Cs₂CuVS₄ (space group Fddd, no. 70) | r2SCAN+rVV10 | magnetic moment: 0.00 μ_B/atom
Li₆BaSnO₆ (space group R-3m, no. 166) | DFT (PBE) | magnetic moment: 0.00 μ_B/atom
LaMnRuO₆ (space group P312, no. 149) | r2SCAN+U | magnetic moment: 0.00 μ_B/atom
Sm₂NbN₃ (space group P-3m1, no. 164) | DFT (PBE) (remark: 4f moments left out) | magnetic moment: 0.00 μ_B/atom
CsCrI3 (space group C2/c) | DFT (r2SCAN) | magnetic moment: 0.00 μ_B/atom
Cs₂Mg₅Pb₃ (space group P4/nmm, no. 129) | DFT (r2SCAN) | magnetic moment: 0.00 μ_B/atom
Fe(OH)F (space group Pnma) | DFT (r2SCAN) | magnetic moment: 0.00 μ_B/atom
Ca2CuO3 (space group Immm) | DFT (r2SCAN) | magnetic moment: 0.00 μ_B/atom